{"compound": "Ba3(CO3)Cl4", "space_group": "Pnma", "method": "r²SCAN shifted to the HSE06 gap", "static index of refraction (electronic only)": 1.72, "electronic contribution to the dielectric constant": 2.97, "real part of the complex refractive index at 589 nm": 1.74, "birefringence Δn at long wavelengths": 0.040, "589 nm birefringence": 0.042, "V-number": 52}
{"compound": "C14H10N4O4", "space_group": "P-1, #2", "method": "r²SCAN+rVV10", "energy separation between the two highest valence bands [eV]": 0.82}
{"compound": "Ba2YCoO5", "space_group": "P2_1/c, #14", "method": "r²SCAN+U", "electron occupation of the 2p subshell per oxygen atom": 5.2, "centre of gravity of the occupied O 2p states with respect to the top of the valence band [eV]": -1.90}
{"compound": "silver hexafluoroantimonate", "space_group": "R-3, #148", "method": "DFT-r2SCAN", "Sb–F nearest-neighbor distance [Å]": 1.90, "Ag–F nearest-neighbor distance [Å]": 2.45}